Simulation summary

SCAN predicts that LiLaSb2O7 [I-4m2] (-4.5% biaxial strain in the (001) plane, other dimensions held) has a CBM effective mass of 0.33 m_e.
DFT-PBE predicts that Mn₃O₄ (trimanganese tetroxide) [Fd3̄m] (external pressure of 8 GPa) (remark: doubtful) has an electronic DOS in a window of about ±0.4 eV centered on the Fermi energy of 0.668 states/eV per atom and a spin polarization ratio near the Fermi energy of 34.94 %.